{"compound": "methyl-functionalized amorphous SiO₂ (model of SiOCH) with 2.8 Si-CH₃/nm² and 1.4 OH/nm²", "system": "reaction O-H* + HfCl4 → O-HfCl3* + HCl at a full inhibitor layer of (dimethylamino)trimethylsilane (bound by SiMe3(NMe2) + H* → SiC3H9* + C2H7N; 0.7 per nm²), 1.45 nm² cell, gas at 10 Pa", "method": "transition-state theory on ωB97M-V//r2SCAN+rVV10", "remark": "not checked against measurements; one patch of a glass that a learned potential made; the slab may have a lower form; with estimated vibrations", "activation energy for reaction out of the adsorbed state from the Arrhenius equation at 250 °C [eV]": 0.60, "log10 of the rate constant from the adsorbed state in s⁻¹ at 250 °C": 6.9, "log10 kr (reverse reaction, kr in s⁻¹) at 250 °C": 8.3, "kB T² d ln k_des/dT for the gaseous product at 250 °C [eV]": 0.26, "log10 of the desorption rate constant of the gaseous product in s⁻¹ at 250 °C": 11.4, "decadic logarithm of the reaction probability per incident molecule at 250 °C": -5.9}
{"compound": "clean Ru(0001) surface", "system": "reaction HfCl4 → HfCl3* + Cl* at a full inhibitor layer of butylphosphonic acid (bound by BuPO3H2 → PC4H10O3* + ½ H2; 5.7 per nm²), less one molecule per cell,, 1.57 nm² cell, gas at 10 Pa", "method": "transition-state theory on rev-vdW-DF2//r2SCAN+rVV10", "remark": "not checked against measurements; from a constrained structure, not a true saddle; the inhibitors move aside, over an unknown barrier; the reference layer relaxed to a lower form; the top may be a constrained point on the way into the layer; with estimated vibrations", "activation energy for reaction out of the adsorbed state from the Arrhenius equation at 250 °C [eV]": 1.90, "log10 of the rate constant from the adsorbed state in s⁻¹ at 250 °C": -5.3, "log10 kr (reverse reaction, kr in s⁻¹) at 250 °C": -12.8, "decadic logarithm of the reaction probability per incident molecule at 250 °C": -19.8}
{"compound": "clean W(110) surface", "system": "reaction HfCp(NMe2)3 → C11H22HfN3* + H* (by C-H scission; HfCp(NMe2)3 = (cyclopentadienyl)tris(dimethylamido)hafnium) at a full inhibitor layer of 1,3-dimethylimidazol-2-ylidene (bound by IMe → C5H7N2* + ½ H2; 3.4 per nm²), less one molecule per cell,, 1.48 nm² cell, gas at 10 Pa", "method": "transition-state theory on optB88-vdW//r2SCAN+rVV10", "remark": "not checked against measurements; its electronic state is in doubt; with estimated vibrations", "activation energy for reaction out of the adsorbed state from the Arrhenius equation at 250 °C [eV]": 0.43, "log10 of the rate constant from the adsorbed state in s⁻¹ at 250 °C": 4.1}
{"compound": "amorphous Al2O3 with 7.2 OH per nm²", "system": "reaction MoCl5 → MoCl4* + Cl* at a full inhibitor layer of iodoethane (bound by EtI + H* → C2H5* + HI; 4.5 per nm²), less one molecule per cell,, 1.11 nm² cell, gas at 10 Pa", "method": "transition-state theory on r2SCAN+rVV10", "remark": "not checked against measurements; a higher saddle may lie on the way; an unconfirmed saddle; one patch of a glass that a learned potential made; the slab has a lower form; with estimated vibrations", "activation energy for reaction out of the adsorbed state from the Arrhenius equation at 400 °C [eV]": 0.40, "log10 of the first-order pre-exponential factor for reaction of the adsorbed species in s⁻¹ at 400 °C": 12.0, "log10 of the rate constant from the adsorbed state in s⁻¹ at 400 °C": 9.1, "base-10 logarithm of the per-site forward rate in s⁻¹ at 400 °C, assuming no reverse reaction": 0.9}
{"compound": "amorphous HfO₂ with 6.7×10¹⁴ OH/cm²", "system": "reaction O-H* + Hf(NEtMe)4 → O-Hf(NEtMe)3* + HNEtMe (Hf(NEtMe)4 = tetrakis(ethylmethylamido)hafnium) at a full inhibitor layer of bis(dimethylamino)dimethylsilane (bound by SiMe2(NMe2)2 + H* → SiC4H12N* + C2H7N; 1.7 per nm²), 1.19 nm² cell, gas at 10 Pa", "method": "transition-state theory on optB88-vdW//r2SCAN+rVV10", "remark": "not checked against measurements; a surface atom is drawn up, over an unknown barrier; an unconfirmed saddle; one patch of a glass that a learned potential made; with estimated vibrations", "activation energy for reaction out of the adsorbed state from the Arrhenius equation at 250 °C [eV]": 1.68, "log10 of the rate constant from the adsorbed state in s⁻¹ at 250 °C": -5.2, "log10 kr (reverse reaction, kr in s⁻¹) at 250 °C": 3.3, "decadic logarithm of the reaction probability per incident molecule at 250 °C": -14.0}
{"compound": "TiN(100) (clean surface)", "system": "reaction [C4H7O]* + MoO2Cl2 → Cl* + [C4H7O]MoO2Cl* at a full inhibitor layer of butanal (bound by butanal → C4H7O* + ½ H2; 5.6 per nm²), 1.78 nm² cell, gas at 10 Pa", "method": "transition-state theory on rev-vdW-DF2//r2SCAN+rVV10", "remark": "not checked against measurements; from a constrained structure, not a true saddle; its electronic state is in doubt; the top may be a constrained point on the way into the layer; with estimated vibrations", "activation energy for reaction out of the adsorbed state from the Arrhenius equation at 400 °C [eV]": 1.22, "log10 of the rate constant from the adsorbed state in s⁻¹ at 400 °C": 2.8, "base-10 logarithm of the per-site forward rate in s⁻¹ at 400 °C, assuming no reverse reaction": -6.7}
{"compound": "a-Si₃N₄ surface bearing 4.3 NH₂ groups and 4.3 NH groups per nm²", "system": "reaction N-H* + Hf(NO3)4 → N-Hf(NO3)3* + HNO3 at a full inhibitor layer of acetic acid (bound by AcOH + NH2* → C2H3O2* + NH3; 4.3 per nm²), 1.16 nm² cell, gas at 10 Pa", "method": "transition-state theory on r2SCAN+rVV10", "remark": "not checked against measurements; from a constrained structure, not a true saddle; its edge-sharing tetrahedra may be unusually reactive; one patch of a glass that a learned potential made; the slab has a lower form; with estimated vibrations", "activation energy for reaction out of the adsorbed state from the Arrhenius equation at 250 °C [eV]": 1.69, "log10 of the first-order pre-exponential factor for reaction of the adsorbed species in s⁻¹ at 250 °C": 13.1, "log10 of the rate constant from the adsorbed state in s⁻¹ at 250 °C": -3.2, "log10 kr (reverse reaction, kr in s⁻¹) at 250 °C": 12.4, "decadic logarithm of the reaction probability per incident molecule at 250 °C": -11.5}
{"compound": "clean Cu(111) surface", "system": "reaction [CH3S]* + Hf(NMe2)4 → NMe2* + [CH3S]Hf(NMe2)3 (Hf(NMe2)4 = tetrakis(dimethylamido)hafnium) at a full inhibitor layer of methanethiol (bound by MeSH → CH3S* + ½ H2; 6.1 per nm²), less one molecule per cell,, 1.48 nm² cell, gas at 10 Pa", "method": "transition-state theory on rev-vdW-DF2//r2SCAN+rVV10", "remark": "not checked against measurements; with estimated vibrations", "activation energy for reaction out of the adsorbed state from the Arrhenius equation at 250 °C [eV]": 0.66, "log10 of the rate constant from the adsorbed state in s⁻¹ at 250 °C": 6.7, "log10 kr (reverse reaction, kr in s⁻¹) at 250 °C": 9.9, "kB T² d ln k_des/dT for the gaseous product at 250 °C [eV]": 0.93, "log10 of the desorption rate constant of the gaseous product in s⁻¹ at 250 °C": 12.1, "decadic logarithm of the reaction probability per incident molecule at 250 °C": -13.5}